Computed values

- NaAgS [#63]: PET-OMAD-S (machine-learned potential) Hill shear modulus 14.79 GPa, aggregate Young's modulus Y (VRH) 37.36 GPa, highest Gamma-point phonon wavenumber of the calculated cell 329.8 cm^-1, Hill-averaged Poisson ratio 0.263, longitudinal wave velocity of the polycrystalline aggregate 3.239 km s⁻¹, shear sound speed (polycrystalline) 1.836 km s⁻¹
- HfNCl [R-3m], +0.8% biaxial strain in the (0001) plane: PBE+D3(BJ) lowest optical-branch frequency at the BZ center (negative for an imaginary mode) 105.9 cm^-1, orientationally averaged electronic relative permittivity ε$_r$,∞ 5.154